Task: estimate the HSE06 result for an oxygen vacancy near the a-SiO₂/β-Ga₂O₃(2̄01) interface (within a-SiO₂, 4.2 Å beyond interface 2, first shell of 2 Si) (remark: one site in one model; this method missed its lab check).
Answer: charge transition level (CTL) +2/+1 with the β-Ga₂O₃ VBM set to zero 3.15 eV, transition level below conduction band of β-Ga2O3 (+2/+1) 1.04 eV, thermodynamic charge-state transition energy (+2/+1) measured from the valence band top of amorphous SiO₂ 3.64 eV, trap depth below the conduction band of amorphous SiO₂, +2/+1 transition 3.84 eV, charge transition level (CTL) +1/0 with the β-Ga₂O₃ VBM set to zero 3.35 eV and transition level below conduction band of β-Ga2O3 (+1/0) 0.84 eV

Q: What does TASK give for W on Ga's site with added H near the interface of amorphous Al2O3 on β-Ga2O3(-201) (β-Ga₂O₃, 0.3 Å from interface 1) (remark: one site in one model; a metastable level in HSE06; includes a wider rearrangement of the stack; its depth differs with its charge; not checked against measurements)?
A: The charge transition level (CTL) -1/-2 with the β-Ga₂O₃ VBM set to zero is 3.24 eV.